Relaxed structures from a DFT study of these cases:
- rutile TiO2 with 2 Y for Ti and 1 W for Ti in 16 formula units; lowest arrangement found, stress-free
- anatase TiO2 with 2 Y for Ti and 1 W for Ti in 16 formula units; lowest arrangement found, stress-free
- α-PbO2-type TiO2 with 2 Y for Ti and 1 W for Ti in 16 formula units; lowest arrangement found, stress-free

They can include metastable forms, forms that only their symmetry keeps from distorting, and reference structures, such as a clean host or a free molecule. Many lattices were held, and may come from another functional. Learned potentials proposed many of the starting structures, and made any amorphous part.

A crystal, started in the rutile structure (32 O, 13 Ti, 1 W and 2 Y atoms), loosely relaxed in PBEsol with the lattice free:
48
Lattice="4.5496 4.618 6.0669 4.5848 4.57 -6.0571 -4.7023 4.7231 -6.0298" pbc="T T T"
O 0.753 8.345 -10.55
Ti -0.1 9.238 -9.203
Ti -2.426 6.93 -7.575
Y 2.378 7.098 -7.542
O 0.777 8.674 -7.529
Y 2.022 11.462 -7.522
Ti -0.014 4.732 -6.085
O -3.32 6.088 -6.063
Ti -0.138 9.264 -5.974
O 1.273 6.089 -5.888
O 3.069 12.49 -5.826
O 3.243 7.91 -5.713
O -0.971 5.605 -4.557
Ti -2.338 6.937 -4.579
O 0.869 3.83 -4.544
O 3.571 5.485 -4.493
Ti 2.313 6.833 -4.468
O 0.733 8.423 -4.513
O 5.419 8.4 -4.437
O 3.489 10.243 -4.315
O -1.376 3.321 -3.319
O 5.867 5.97 -3.332
O -1.507 7.896 -3.164
Ti -0.076 4.709 -3.112
W 4.495 9.332 -3.126
O 5.828 10.664 -3.115
O 1.313 6.072 -2.954
Ti -0.15 9.213 -3.012
O 3.139 3.221 -2.931
O 3.139 7.896 -2.949
O 0.795 3.643 -1.536
O -0.975 5.337 -1.498
O 3.66 5.633 -1.457
Ti 2.331 6.848 -1.481
O 0.741 8.344 -1.495
O 5.341 8.516 -1.514
O 3.58 10.236 -1.516
Ti 0.069 4.553 -0.157
Ti -0.103 9.206 -0.094
O 3.124 3.225 -0.042
O 1.298 6.031 -0.015
O 3.09 7.896 -0.003
O 5.819 6.017 0.34
Ti 2.331 6.919 1.436
O 3.555 5.506 1.552
Ti 6.733 7.037 1.581
O 5.901 6.016 3.102
O 3.664 5.352 4.569

A crystal, started in the rutile structure (32 O, 13 Ti, 1 W and 2 Y atoms), relaxed in PBEsol with the lattice free:
48
Lattice="4.5986 4.6173 6.0657 4.5977 4.6195 -6.0668 -4.6761 4.6972 -6.0674" pbc="T T T"
O 0.851 8.733 -10.605
O -1.485 7.886 -9.148
Ti 2.29 6.949 -7.512
O 0.822 8.34 -7.493
W 2.26 11.611 -7.485
O -1.47 7.839 -6.15
Ti -0.106 9.168 -6.17
O 1.378 6.024 -5.966
O 3.165 7.861 -5.994
O 1.314 10.692 -6.006
O 3.1 12.499 -5.996
Ti 2.267 7.008 -4.582
O 0.875 3.611 -4.505
O -0.924 5.298 -4.544
O 3.697 5.636 -4.472
Y -2.573 6.755 -4.531
O 0.814 8.323 -4.52
O 5.417 8.496 -4.526
O 3.652 10.245 -4.526
Ti 2.157 11.516 -4.478
Ti 0.109 4.564 -3.129
Ti 4.417 4.644 -3.115
O 1.348 6.018 -3.05
Ti -0.065 9.289 -3.143
Ti 4.525 9.393 -3.122
O 3.15 7.892 -3.028
O 1.326 10.658 -3.045
O -1.463 7.83 -2.836
O 5.896 10.67 -2.831
O -1.337 3.284 -2.703
O 5.882 5.964 -2.631
Ti 2.303 6.948 -1.59
Ti 2.319 2.357 -1.512
O 0.932 3.765 -1.49
O 3.632 5.452 -1.48
O 0.804 8.337 -1.495
O 3.674 10.194 -1.492
O -1.009 5.621 -1.396
O 5.582 8.334 -1.431
O 1.3 1.372 -0.327
O 3.262 7.868 -0.274
Ti -0.047 9.279 -0.179
O 1.303 6.055 -0.144
Ti 4.55 9.299 -0.108
Ti 0.077 4.682 -0.039
Y 2.335 7.088 1.541
O 3.723 5.356 1.553
O 3.637 5.451 4.556

A crystal, started in the rutile structure (32 O, 13 Ti, 1 W and 2 Y atoms), relaxed in r2SCAN+rVV10 with the lattice free:
48
Lattice="4.5915 4.6198 6.0819 4.5933 4.6171 -6.0814 -4.6612 4.6872 -6.0798" pbc="T T T"
O 0.853 8.723 -10.63
O -1.476 7.872 -9.17
Ti 2.295 6.961 -7.514
O 0.825 8.336 -7.526
W 2.268 11.592 -7.507
O -1.452 7.826 -6.172
Ti -0.097 9.15 -6.168
O 1.379 6.019 -5.988
O 3.166 7.857 -6.011
O 1.318 10.686 -6.027
O -0.915 5.282 -4.556
Ti 2.275 7.001 -4.563
O 0.877 3.606 -4.522
O 3.694 5.627 -4.492
Y -2.556 6.746 -4.542
O 0.82 8.317 -4.537
O 5.42 8.497 -4.537
O 3.652 10.233 -4.532
Ti 2.178 11.494 -4.492
Ti 0.12 4.551 -3.123
Ti 4.411 4.635 -3.108
O 1.348 6.018 -3.064
Ti -0.061 9.282 -3.133
Ti 4.553 9.389 -3.092
O 1.329 10.651 -3.053
O 3.148 7.879 -3.039
O -1.452 7.82 -2.838
O 5.889 10.671 -2.841
O -1.327 3.284 -2.708
O 5.871 5.97 -2.64
Ti 2.304 6.948 -1.578
Ti 2.317 2.342 -1.521
O 0.939 3.767 -1.491
O 3.619 5.445 -1.488
O 0.807 8.337 -1.494
O 5.571 8.34 -1.461
O 3.668 10.185 -1.493
O -1.006 5.618 -1.412
O 1.288 1.375 -0.327
O 3.268 7.861 -0.277
Ti -0.049 9.279 -0.163
O 1.296 6.055 -0.142
Ti 4.568 9.297 -0.086
Ti 0.08 4.675 -0.015
O 7.759 7.804 0.063
Y 2.343 7.09 1.549
O 3.717 5.345 1.555
O 3.626 5.454 4.557

A crystal, started in the rutile structure (32 O, 13 Ti, 1 W and 2 Y atoms), relaxed in LDA with the lattice free:
48
Lattice="4.5523 4.5843 6.0159 4.5502 4.5791 -6.0104 -4.615 4.6422 -6.0119" pbc="T T T"
O 0.885 8.695 -10.511
O -1.457 7.792 -9.081
Ti -2.289 6.957 -7.519
O 0.804 8.257 -7.457
Ti 2.242 6.908 -7.426
W 2.258 11.5 -7.421
O -1.44 7.733 -6.063
Ti -0.103 9.048 -6.049
O 1.307 10.581 -5.963
O 1.373 5.973 -5.921
O 3.151 7.803 -5.949
O 3.08 12.382 -5.933
O 0.864 3.574 -4.485
O -0.914 5.227 -4.499
O 3.672 5.581 -4.452
Y -2.586 6.62 -4.496
Ti 2.276 6.963 -4.5
O 0.819 8.253 -4.487
O 5.384 8.412 -4.48
O 3.62 10.134 -4.487
Ti 2.151 11.372 -4.436
Ti 0.126 4.509 -3.067
Ti 4.528 9.304 -3.053
Ti 4.36 4.6 -3.032
O 1.347 5.973 -3.039
O 3.135 7.82 -3.006
O 1.31 10.555 -3.006
O -1.443 7.733 -2.853
O 5.847 10.6 -2.831
O -1.294 3.258 -2.657
O 5.798 5.909 -2.585
Ti 2.258 6.883 -1.552
O 0.958 3.751 -1.471
O 3.57 5.387 -1.463
O 0.79 8.258 -1.486
O 5.536 8.289 -1.455
O 3.648 10.113 -1.479
O -0.965 5.568 -1.411
O 1.253 1.364 -0.363
O 3.256 7.808 -0.3
O 1.295 6.027 -0.117
Ti -0.053 9.196 -0.135
Ti 4.541 9.224 -0.062
Ti 0.086 4.63 -0.009
O 3.682 5.316 1.525
Y 2.363 7.076 1.531
Ti 4.524 4.564 2.947
O 3.579 5.393 4.494

A crystal, started in the columbite structure (32 O, 13 Ti, 1 W and 2 Y atoms), loosely relaxed in PBEsol with the lattice free:
48
Lattice="4.6195 5.5244 0.0687 4.636 -5.538 0.0771 -0.1575 0.0075 -9.9656" pbc="T T T"
O 3.215 2.105 -9.552
O 8.051 -0.673 -9.489
O 3.268 -3.389 -9.433
O 3.491 -0.611 -9.444
Ti 6.743 -1.8 -8.681
Ti 2.238 -1.741 -8.683
Ti 4.566 -4.588 -8.634
Ti 4.418 1.07 -8.603
O 1.003 -0.557 -8.019
O 5.524 -0.628 -7.855
O 5.664 -3.38 -7.825
O 5.71 2.211 -7.671
O 3.057 3.347 -7.262
O 3.193 -2.028 -6.963
O 3.45 0.698 -7.01
O 8.093 0.671 -6.988
Ti 2.147 1.881 -6.268
Ti 4.606 -0.946 -6.246
Ti 6.893 1.787 -6.191
Y 4.536 4.357 -6.107
O 5.692 0.587 -5.503
O 5.737 -2.027 -5.302
O 1.041 0.705 -5.311
O 3.254 2.449 -4.854
O 5.923 3.141 -4.894
O 3.452 -3.389 -4.465
O 3.483 -0.684 -4.501
O 8.111 -0.522 -4.204
Ti 4.632 -4.525 -3.66
Y 4.628 1.23 -3.685
Ti 6.903 -1.767 -3.625
W 2.434 -1.831 -3.526
O 1.173 -0.68 -2.854
O 5.981 -3.461 -2.818
O 5.703 -0.65 -2.734
O 6.161 2.187 -2.544
O 3.479 3.362 -2.132
O 3.522 -2.096 -1.998
O 3.534 0.6 -1.861
O 8.31 0.644 -1.87
Ti 2.294 1.772 -1.231
Ti 4.758 -0.838 -1.101
Ti 4.62 4.495 -1.094
Ti 7.098 1.721 -0.97
O 5.916 -2.113 -0.369
O 1.054 0.651 -0.423
O 5.948 3.448 -0.265
O 5.732 0.668 -0.236

A crystal, started in the columbite structure (32 O, 13 Ti, 1 W and 2 Y atoms), loosely relaxed in PBEsol with the lattice free:
48
Lattice="4.6267 5.5289 -0.0799 4.6445 -5.5435 -0.0722 0.1643 0.0068 -9.9574" pbc="T T T"
O 8.322 -0.592 -9.785
O 3.451 2.102 -9.564
O 3.602 -3.377 -9.451
O 3.623 -0.682 -9.529
Ti 4.773 -4.532 -8.683
Ti 2.465 -1.847 -8.748
Ti 7.104 -1.712 -8.739
Ti 4.754 0.953 -8.629
O 6.092 -3.41 -8.011
O 5.812 -0.67 -7.897
O 1.205 -0.65 -7.947
O 6.024 2.074 -7.887
O 8.37 0.68 -7.226
O 3.542 3.441 -7.182
O 3.48 -2.144 -7.066
O 3.714 0.632 -7.04
Ti 4.924 4.507 -6.385
Ti 4.702 -1.027 -6.262
Ti 7.135 1.773 -6.298
Ti 2.458 1.825 -6.244
O 5.961 -2.199 -5.64
O 1.304 0.618 -5.46
O 6.101 3.383 -5.541
O 5.901 0.557 -5.348
O 8.567 -0.597 -4.951
O 3.537 -3.472 -4.628
O 3.766 -0.719 -4.591
O 3.473 2.086 -4.65
Ti 4.789 -4.694 -3.948
Ti 4.757 0.966 -3.892
Y 7.025 -1.544 -3.825
Ti 2.435 -1.801 -3.717
O 5.884 2.219 -3.2
O 5.932 -3.43 -2.879
O 1.238 -0.69 -2.9
O 5.629 -0.332 -2.631
O 8.356 0.321 -2.542
O 3.467 -2.097 -2.149
O 3.447 0.678 -2.03
O 3.464 3.3 -1.927
Y 6.947 1.529 -1.4
Ti 4.686 4.541 -1.31
Ti 4.589 -0.968 -1.16
W 2.305 1.821 -1.236
O 5.912 -2.12 -0.474
O 1.039 0.71 -0.446
O 5.867 3.425 -0.447
O 5.442 0.55 -0.238

A crystal, started in the columbite structure (32 O, 13 Ti, 1 W and 2 Y atoms), loosely relaxed in PBEsol with the lattice free:
48
Lattice="4.6135 5.5124 -0.0894 4.6621 -5.5525 -0.0585 0.1598 0.0276 -9.95" pbc="T T T"
O 3.657 -0.556 -9.71
O 8.257 -0.631 -9.587
O 3.46 -3.349 -9.508
O 3.561 2.211 -9.421
Ti 7.037 -1.836 -8.885
Ti 2.531 -1.765 -8.803
Ti 4.715 -4.484 -8.728
Ti 4.776 1.019 -8.748
O 5.832 -0.653 -8.02
O 6.052 2.112 -7.976
O 6.031 -3.433 -7.874
O 1.16 -0.652 -7.769
O 3.509 -2.083 -7.158
O 3.708 0.705 -7.165
O 8.369 0.614 -7.113
O 3.507 3.463 -7.049
Ti 4.885 -1.025 -6.385
Ti 7.106 1.804 -6.364
W 4.732 4.575 -6.303
Ti 2.43 1.707 -6.229
O 5.931 0.651 -5.552
O 5.905 3.363 -5.613
O 6.118 -2.147 -5.548
O 1.22 0.561 -5.306
O 3.923 -0.582 -4.894
O 3.492 -3.441 -4.664
O 8.405 -0.709 -4.721
O 3.498 2.075 -4.664
Ti 4.794 0.914 -3.967
Ti 7 -1.879 -3.805
Ti 4.592 -4.548 -3.655
Y 2.46 -1.532 -3.659
O 5.887 -3.335 -3.18
O 5.867 -0.712 -3.002
O 5.906 2.084 -2.961
O 1.001 -0.344 -2.564
O 3.694 0.306 -2.515
O 8.127 0.668 -2.18
O 3.433 3.426 -2.19
O 3.525 -2.235 -1.898
Ti 4.708 -0.967 -1.366
Ti 6.861 1.79 -1.368
Y 2.356 1.535 -1.328
Ti 4.529 4.578 -1.203
O 5.904 -2.12 -0.465
O 5.594 0.696 -0.521
O 5.85 3.424 -0.481
O 0.835 0.577 -0.166

A crystal, started in the columbite structure (32 O, 13 Ti, 1 W and 2 Y atoms), loosely relaxed in PBEsol with the lattice free:
48
Lattice="4.625 5.5171 0.0849 4.6558 -5.5429 0.06 -0.1567 -0.0221 -9.9387" pbc="T T T"
O 3.108 2.371 -9.82
O 3.345 -3.517 -9.47
O 3.401 -0.701 -9.517
O 7.952 -0.615 -9.222
Y 4.521 1.191 -8.675
Ti 4.569 -4.589 -8.623
W 6.756 -1.869 -8.622
Ti 2.27 -1.865 -8.538
O 5.878 -3.475 -7.817
O 0.954 -0.694 -7.847
O 5.627 -0.724 -7.758
O 6.022 2.162 -7.508
O 3.294 3.301 -7.175
O 3.416 -2.133 -6.939
O 8.186 0.599 -6.882
O 3.435 0.571 -6.836
Ti 2.267 1.751 -6.085
Ti 4.642 4.555 -6.09
Ti 4.489 -0.962 -6.027
Ti 6.98 1.722 -6.024
O 5.835 -2.136 -5.36
O 0.941 0.614 -5.421
O 5.628 0.651 -5.218
O 5.832 3.43 -5.223
O 3.311 -3.428 -4.465
O 3.526 -0.676 -4.463
O 8.131 -0.7 -4.505
O 3.288 2.063 -4.546
Ti 4.521 -4.613 -3.667
Ti 2.248 -1.806 -3.674
Ti 6.78 -1.759 -3.705
Ti 4.622 1.028 -3.629
O 1.078 -0.575 -3.039
O 5.716 -3.419 -2.883
O 5.555 -0.626 -2.876
O 5.754 2.202 -2.674
O 3.041 3.332 -2.242
O 3.263 -2.072 -1.995
O 8.16 0.635 -2.006
O 3.506 0.652 -2.032
Ti 2.166 1.784 -1.404
Ti 4.515 -0.929 -1.188
Y 4.621 4.29 -1.166
Ti 6.999 1.76 -1.059
O 5.776 0.534 -0.527
O 1.071 0.673 -0.355
O 5.793 -2.057 -0.249
O 5.963 3.091 0.048

A crystal, started in the columbite structure (32 O, 13 Ti, 1 W and 2 Y atoms), loosely relaxed in PBEsol with the lattice free:
48
Lattice="4.6522 5.5482 -0.06 4.6083 -5.5118 -0.0886 0.1606 -0.0254 -9.9778" pbc="T T T"
O 3.673 -0.732 -9.672
O 3.546 2.059 -9.708
O 3.453 -3.413 -9.602
O 8.355 -0.643 -9.64
Ti 7.085 -1.845 -8.866
Ti 4.905 1.028 -8.899
Ti 4.714 -4.528 -8.842
W 2.475 -1.775 -8.759
O 5.949 -3.369 -8.172
O 5.924 -0.635 -8.09
O 6.128 2.157 -8.062
O 1.322 -0.623 -7.896
O 3.943 0.587 -7.412
O 3.526 -2.095 -7.225
O 8.44 0.698 -7.174
O 3.51 3.432 -7.188
Ti 4.918 -0.812 -6.401
Ti 7.123 1.812 -6.281
Y 2.428 1.544 -6.24
Ti 4.592 4.539 -6.174
O 5.912 3.319 -5.729
O 5.923 -2.091 -5.476
O 5.899 0.666 -5.526
O 1.054 0.319 -5.063
O 3.72 -0.333 -5.016
O 3.46 -3.442 -4.68
O 8.15 -0.707 -4.699
O 3.505 2.209 -4.428
Ti 6.925 -1.849 -3.863
Y 2.332 -1.555 -3.85
Ti 4.668 0.965 -3.81
Ti 4.612 -4.624 -3.7
O 5.864 -3.433 -2.997
O 5.613 -0.718 -3.036
O 5.896 2.102 -2.961
O 0.845 -0.585 -2.655
O 3.519 0.572 -2.263
O 8.08 0.638 -2.154
O 3.309 3.405 -2.076
O 3.404 -2.178 -1.98
Ti 4.682 -0.999 -1.406
Ti 6.908 1.837 -1.417
Ti 2.28 1.731 -1.269
Ti 4.461 4.563 -1.251
O 5.901 -2.093 -0.564
O 5.659 0.658 -0.572
O 1.017 0.705 -0.381
O 5.869 3.458 -0.384

A crystal, started in the columbite structure (32 O, 13 Ti, 1 W and 2 Y atoms), relaxed in PBEsol with the lattice free:
48
Lattice="4.6452 5.5479 -0.0796 4.6111 -5.5197 -0.0772 0.1693 0.0022 -9.9679" pbc="T T T"
O 3.826 -0.3 -9.982
O 3.574 -3.412 -9.664
O 8.277 -0.662 -9.655
O 3.613 2.239 -9.354
Ti 7.01 -1.781 -8.912
Y 2.486 -1.562 -8.821
Ti 4.804 0.987 -8.751
Ti 4.669 -4.563 -8.749
O 5.724 -0.711 -7.999
O 5.978 -3.441 -7.936
O 6.029 2.108 -7.918
O 0.995 -0.564 -7.61
O 3.623 0.579 -7.218
O 8.233 0.628 -7.128
O 3.523 -2.188 -6.951
O 3.488 3.442 -7.019
Ti 7.071 1.83 -6.352
Ti 4.748 -0.999 -6.297
Ti 2.342 1.696 -6.253
W 4.66 4.545 -6.189
O 5.803 0.663 -5.55
O 6.035 -2.129 -5.542
O 5.927 3.465 -5.431
O 1.099 0.643 -5.341
O 3.682 -0.696 -4.692
O 8.294 -0.608 -4.695
O 3.48 2.081 -4.719
O 3.411 -3.413 -4.584
Ti 4.83 1.031 -3.936
Ti 6.955 -1.905 -3.817
Ti 4.614 -4.511 -3.727
Ti 2.487 -1.706 -3.652
O 5.898 -3.337 -3.131
O 5.896 -0.62 -3.074
O 6.046 2.168 -3.078
O 1.187 -0.566 -2.799
O 3.877 0.578 -2.423
O 8.327 0.723 -2.191
O 3.461 3.439 -2.204
O 3.486 -2.065 -2.148
Ti 4.783 -0.828 -1.439
Ti 6.952 1.832 -1.364
Ti 4.618 4.564 -1.3
Y 2.412 1.539 -1.211
O 5.842 3.33 -0.717
O 5.876 -2.079 -0.486
O 5.821 0.703 -0.515
O 0.998 0.346 -0.063

A crystal, started in the columbite structure (32 O, 13 Ti, 1 W and 2 Y atoms), loosely relaxed in r2SCAN+rVV10 with the lattice free:
48
Lattice="4.6408 5.5451 -0.0842 4.615 -5.5238 -0.0735 0.1701 0.0095 -9.9825" pbc="T T T"
O 3.833 -0.299 -10.002
O 3.581 -3.405 -9.677
O 8.272 -0.661 -9.667
O 3.618 2.243 -9.379
Ti 7.007 -1.787 -8.921
Ti 4.66 -4.562 -8.76
Y 2.491 -1.548 -8.824
Ti 4.809 0.997 -8.771
O 5.729 -0.706 -8.011
O 5.979 -3.437 -7.944
O 6.022 2.114 -7.924
O 0.99 -0.557 -7.608
O 3.614 0.569 -7.239
O 8.223 0.62 -7.138
O 3.534 -2.196 -6.958
O 3.491 3.437 -7.033
Ti 7.074 1.826 -6.359
Ti 4.753 -1.001 -6.306
Ti 2.341 1.691 -6.269
W 4.656 4.537 -6.202
O 5.804 0.659 -5.558
O 6.034 -2.132 -5.548
O 5.919 3.465 -5.44
O 1.1 0.643 -5.346
O 3.682 -0.688 -4.702
O 8.294 -0.609 -4.707
O 3.48 2.086 -4.73
O 3.415 -3.408 -4.589
Ti 4.824 1.032 -3.943
Ti 6.956 -1.899 -3.826
Ti 4.617 -4.508 -3.732
Ti 2.49 -1.698 -3.654
O 5.89 -3.328 -3.137
O 5.908 -0.616 -3.076
O 6.041 2.175 -3.083
O 1.198 -0.551 -2.795
O 3.88 0.571 -2.432
O 3.489 -2.068 -2.154
O 8.327 0.718 -2.195
O 3.464 3.435 -2.216
Ti 4.792 -0.831 -1.437
Ti 6.952 1.835 -1.373
Ti 4.611 4.556 -1.303
Y 2.402 1.53 -1.226
O 5.835 3.327 -0.715
O 5.873 -2.089 -0.482
O 5.827 0.698 -0.52
O 0.994 0.344 -0.053

A crystal, started in the columbite structure (32 O, 13 Ti, 1 W and 2 Y atoms), loosely relaxed in LDA with the lattice free:
48
Lattice="4.6078 5.4814 -0.0853 4.5801 -5.4587 -0.0779 0.1763 0.0066 -9.8901" pbc="T T T"
O 3.803 -0.288 -9.926
O 3.557 -3.36 -9.589
O 8.22 -0.649 -9.58
O 3.591 2.218 -9.29
Ti 6.961 -1.777 -8.843
Y 2.479 -1.522 -8.753
Ti 4.63 -4.509 -8.673
Ti 4.793 0.974 -8.712
O 5.941 -3.392 -7.879
O 5.686 -0.698 -7.946
O 5.988 2.098 -7.864
O 0.996 -0.55 -7.542
O 3.597 0.566 -7.18
O 8.174 0.613 -7.076
O 3.455 3.388 -6.974
O 3.504 -2.166 -6.899
Ti 4.73 -0.974 -6.253
Ti 7.027 1.828 -6.308
Ti 2.339 1.67 -6.215
W 4.625 4.487 -6.142
O 5.998 -2.107 -5.507
O 5.761 0.652 -5.521
O 5.895 3.418 -5.383
O 1.09 0.634 -5.291
O 3.66 -0.678 -4.666
O 8.231 -0.602 -4.655
O 3.458 2.069 -4.69
O 3.388 -3.367 -4.544
Ti 4.801 1.014 -3.912
Ti 6.917 -1.889 -3.797
Ti 4.586 -4.465 -3.696
Ti 2.473 -1.678 -3.621
O 5.855 -3.294 -3.11
O 5.86 -0.602 -3.058
O 6.005 2.151 -3.06
O 1.183 -0.549 -2.764
O 3.84 0.558 -2.422
O 8.266 0.704 -2.172
O 3.433 3.387 -2.188
O 3.464 -2.059 -2.127
Ti 4.762 -0.825 -1.441
Ti 6.908 1.818 -1.363
Ti 4.572 4.512 -1.278
Y 2.388 1.504 -1.209
O 5.796 3.283 -0.715
O 5.83 -2.074 -0.491
O 5.779 0.684 -0.509
O 0.994 0.331 -0.044
